First-principles data

According to PBEsol, LiIrF6 (10-10) in R-3 (4.5 Å film) has a calculated band gap E_g of 0.00 eV.